SevenNet-0 (machine-learned potential) gives CoIr<sub>2</sub>Pd<sub>3</sub> (R32) a shear modulus (VRH average) of 54.55 GPa, a Hill Young's modulus E<sub>H</sub> of 150.9 GPa, a stiffness matrix element C11 of 297.3 GPa, a stiffness matrix element C12 of 208.2 GPa, a stiffness matrix element C13 of 141.2 GPa and a stiffness matrix element C33 of 363.5 GPa.